DFT results

- Al3 Ga1 Li4 Pt4 Ti4 (I4mm, tetragonal): PET-OMAD-S (machine-learned potential) (remark: doubtful: the cell and its end members may not have kept one structure) excess enthalpy over a mechanical mixture of P4/nmm LiTiPtGa and P4/nmm LiTiPtAl -0.368 meV atom⁻¹